Simulation summary

## InSiS3 (P-31m)
BEEF-vdW results
CBM effective mass: 0.25 m₀

## ordered In0.4Ga0.4Al0.2N (R3m, No. 160)
DFT-LDA results
CBM effective mass: 0.10 m₀

## MgIn2SnS4 (I-42m, No. 121)
AK13 results
CBM effective mass: 0.36 m₀

## ordered Mg0.25Hg0.75O (Cmcm, No. 63)
DFT (PBEsol) results
CBM effective mass: 0.32 m₀

## MgThI6 (P-31m, No. 162)
HSE06+D3(BJ) results
CBM effective mass: 0.81 m₀

## Sr4S3O (C2/m, No. 12)
DFT (PBEsol) results
CBM effective mass: 0.61 m₀

## LiSc2BiO6 (R3)
BEEF-vdW results
CBM effective mass: 0.79 m₀

## ordered Ba2Al0.5Ga1.5O5 (Fmm2, No. 42)
r2SCAN+rVV10 results
CBM effective mass: 0.25 m₀